compound	system	theory	remark	result
amorphous Ga-Zn-O with Ga:Zn = 2:1	O atom (bonded to 2 Ga and 1 Zn; 3.58 Å from the defect) at an O vacancy (charge 0; the missing O was bonded to 2 Ga and 1 Zn; nearest metals Ga at 1.5 Å, Ga at 1.6 Å, Zn at 3.3 Å, Ga at 3.3 Å and Ga at 3.5 Å)	LAK on r2SCAN geometries	such values missed their lab check; a learned potential made the glass	quadrupole coupling C_Q of ¹⁷O 5.25 MHz
amorphous In-Ga-Zn oxide (In:Ga:Zn = 3:2:1)	O atom (bonded to 1 In and 2 Ga; to 2 In and 2 Ga without the defect; 2.35 Å from the defect) at an O vacancy (charge +2; the missing O was bonded to 1 In, 1 Ga and 1 Zn; nearest metals Ga at 2.1 Å, Zn at 2.1 Å, In at 2.2 Å, Ga at 3.1 Å and Ga at 3.3 Å)	r²SCAN	such values missed their lab check; a learned potential made the glass	quadrupole coupling C_Q of ¹⁷O 3.85 MHz; field-gradient asymmetry η 0.63
amorphous In-Ga-O with In:Ga = 1:5	O atom (bonded to 1 In and 2 Ga; 3.53 Å from the defect) at an O vacancy (charge +2; the missing O was bonded to 1 In and 2 Ga; nearest metals Ga at 1.9 Å, In at 2.2 Å, Ga at 2.3 Å, Ga at 3.2 Å and Ga at 3.3 Å)	HSE06 on r2SCAN geometries	such values missed their lab check; a learned potential made the glass	quadrupole coupling C_Q of ¹⁷O 5.95 MHz
amorphous Ga-Zn-O with Ga:Zn = 1:5	O atom (bonded to 4 Zn; 1.88 Å from the defect) at an O vacancy (charge +2; the missing O was bonded to 4 Zn; nearest metals Zn at 1.6 Å, Zn at 1.9 Å, Zn at 2.2 Å, Zn at 2.5 Å and Zn at 3.1 Å)	HSE06 on r2SCAN geometries	such values missed their lab check; a learned potential made the glass; includes a lasting rearrangement of the glass	quadrupole coupling C_Q of ¹⁷O 3.34 MHz